{"compound": "CrRh3(11-20) surface", "space_group": "P-6m2, No. 187", "system": "5.3 Å thick", "method": "r2SCAN+rVV10", "N(E) within ~0.2 eV of EF [states/eV per atom]": 1.463}
{"compound": "W2Si", "space_group": "Fddd", "system": "(010) surface, 4.2 Å film", "method": "N12", "N(E) within ~0.2 eV of EF [states/eV per atom]": 0.692}
{"compound": "MgYPd", "system": "slab model of the (001) surface, slab thickness of about 13 Å, indexed in the ordered cell, Y atoms nearest the surface replaced with Yb", "method": "PBEsol", "remark": "doubtful", "N(E) within ~0.2 eV of EF [states/eV per atom]": 1.065}
{"compound": "WMo", "space_group": "Fd-3m", "method": "rev-vdW-DF2", "remark": "doubtful", "N(E) within ~0.2 eV of EF [states/eV per atom]": 0.546, "average vF [10⁵ m/s]": 4.792}
{"compound": "Y3RhPd2InSn2", "space_group": "Amm2", "system": "(010) surface, 19.9 Å film", "method": "PBEsol", "remark": "doubtful", "N(E) within ~0.2 eV of EF [states/eV per atom]": 0.496}
{"compound": "Au", "space_group": "R-3m", "system": "(0001) surface, 4.8 Å film", "method": "PBEsol+D3(BJ)", "N(E) within ~0.2 eV of EF [states/eV per atom]": 0.313}
{"compound": "CaNbIr2Al", "space_group": "I-4m2, No. 119", "method": "PBEsol", "N(E) within ~0.2 eV of EF [states/eV per atom]": 0.812}
{"compound": "Rb", "space_group": "I4/mmm, No. 139", "method": "HSE06", "N(E) within ~0.2 eV of EF [states/eV per atom]": 0.786, "average vF [10⁵ m/s]": 8.593}
{"compound": "SrLa4Se5(100) surface", "space_group": "I4/mmm, No. 139", "system": "8.5 Å thick", "method": "HSE06", "N(E) within ~0.2 eV of EF [states/eV per atom]": 0.413}
{"compound": "LaCoC(010) surface", "space_group": "P2_1/c, No. 14", "system": "9.4 Å thick", "method": "r2SCAN", "N(E) within ~0.2 eV of EF [states/eV per atom]": 0.419}
{"compound": "CrGe", "space_group": "P6/mmm, No. 191", "method": "r2SCAN", "N(E) within ~0.2 eV of EF [states/eV per atom]": 0.724}
{"compound": "Ni3Cu", "space_group": "P4/mmm, No. 123", "method": "r2SCAN+SOC", "N(E) within ~0.2 eV of EF [states/eV per atom]": 0.996, "maximum local spin moment [Bohr magnetons]": 0.729, "maximum on-site orbital magnetic moment (absolute value) [Bohr magnetons]": 0.047}
{"compound": "Nb8Sn", "space_group": "I4/mmm, No. 139", "method": "PBEsol", "N(E) within ~0.2 eV of EF [states/eV per atom]": 1.095, "Hill-averaged shear modulus GH [GPa]": 39.04, "modulus of elasticity (Hill average) [GPa]": 108.9, "single-crystal elastic constant C11 [GPa]": 210.4, "single-crystal elastic constant C12 [GPa]": 164.5, "single-crystal elastic constant C13 [GPa]": 138.7}
{"compound": "1T-CoSe2", "method": "LDA", "N(E) within ~0.2 eV of EF [states/eV per atom]": 0.648, "average vF [10⁵ m/s]": 4.363}
{"compound": "Ti3CuAl2(001) surface", "space_group": "P2/m, No. 10", "system": "20.5 Å thick", "method": "vdW-DF3-opt2", "N(E) within ~0.2 eV of EF [states/eV per atom]": 1.104}
{"compound": "TbAg2Si2", "space_group": "I4/mmm", "system": "(100) surface, 4.1 Å film", "method": "mBEEF", "N(E) within ~0.2 eV of EF [states/eV per atom]": 0.969, "spin polarisation near the Fermi level [%]": -55.23, "maximum local spin moment [Bohr magnetons]": 5.682}
{"compound": "Hf4MoGe3", "space_group": "I4/mcm", "system": "(101) surface, 7.0 Å film", "method": "r2SCAN", "N(E) within ~0.2 eV of EF [states/eV per atom]": 0.657}
{"compound": "VPt3", "space_group": "P6_3/mmc, No. 194", "method": "HSE06", "N(E) within ~0.2 eV of EF [states/eV per atom]": 0.586, "spin polarisation near the Fermi level [%]": 71.23, "maximum local spin moment [Bohr magnetons]": 1.509, "lab value": "VPt3 (phase not stated): ordered moment = 1 μB (for V, 1.7 K, atomically ordered)"}
{"compound": "alpha-CV2(001) surface", "system": "12.5 Å thick", "method": "HSE06", "N(E) within ~0.2 eV of EF [states/eV per atom]": 0.236}
{"compound": "FeCo4Ni4", "space_group": "I4/mmm", "method": "LDA", "N(E) within ~0.2 eV of EF [states/eV per atom]": 1.075, "spin polarisation near the Fermi level [%]": -66.11, "maximum local spin moment [Bohr magnetons]": 2.622}
{"compound": "Pt4Sn", "space_group": "I4/m", "method": "r2SCAN", "N(E) within ~0.2 eV of EF [states/eV per atom]": 0.682}
{"compound": "NbPt2", "space_group": "Immm, No. 71", "method": "OFR2", "N(E) within ~0.2 eV of EF [states/eV per atom]": 0.556, "average vF [10⁵ m/s]": 6.097}
{"compound": "Zr8NO2", "system": "slab model of the (10-10) surface, slab thickness of about 12 Å, indexed in the ordered cell, O atoms nearest the surface replaced with Se", "method": "PBEsol", "N(E) within ~0.2 eV of EF [states/eV per atom]": 0.987}
{"compound": "Ti4MnCo5(110) surface", "space_group": "P4/mmm, No. 123", "system": "4.2 Å thick", "method": "r2SCAN", "remark": "doubtful", "N(E) within ~0.2 eV of EF [states/eV per atom]": 0.819, "spin polarisation near the Fermi level [%]": -29.78, "maximum local spin moment [Bohr magnetons]": 3.818}